Computed values

AuSn2Te3 (space group Immm, No. 71) | r2SCAN | calculated band gap: 0.0 eV
Ni2AuCuSn4 (space group P-31m, No. 162) | r2SCAN | formation enthalpy: -0.1 eV per atom
C20H8Cl4N2 (space group P2_1/c, No. 14) | r²SCAN+D3(BJ) | b-axis length: 12.05 angstrom | unit-cell parameter c: 17.05 angstrom | volumetric mass density: 1.756 g/cm³ | mean nearest-neighbour (NN) spacing: 1.274 angstrom | ∠(a, c) of the conventional cell: 97.79 deg | shortest Cl nearest-neighbour distance: 1.719 angstrom
RhIn3 (space group Pnma, No. 62) | r2SCAN | formation enthalpy: -0.4 eV per atom
MgIn2ZnSn2 (space group Ibam, No. 72) | r2SCAN | average volume per atom: 25 Å³/atom
Mo2VReS8 (space group Imm2, No. 44), -1.2% isotropic strain within the (010) plane | r²SCAN+D3(BJ) | orientationally averaged effective hole mass (harmonic average): 0.913 m_0 | elastic strain energy: 4.787 meV/atom | mean in-plane stress (negative in compression): -3.608 GPa
BiBr3 (space group P2_1/c, No. 14), -1% [010] uniaxial strain | rev-vdW-DF2 | electron effective mass: 0.59 m_0
gamma-MoC | SCAN | calculated band gap: 0.0 eV; vs expt.: MoC (phase not stated): band gap 0 eV (a metal, no gap)
In3GaSe3S (space group Cm, No. 8) | r2SCAN | orientationally averaged effective hole mass (harmonic average): 0.319 m_0
Hf2TiSiO8 (space group P2/m) | HSE06 | calculated minimum direct band gap: 3.836 eV
Ba7Sb3N2 (space group I4/mmm, No. 139), at 3 GPa | r2SCAN | relative volume variation: -6.694 %
Y2CuAgSe4 (space group Pm, No. 6), +1.2% isotropic strain within the (001) plane | HSE06 | calculated band gap: 2.2 eV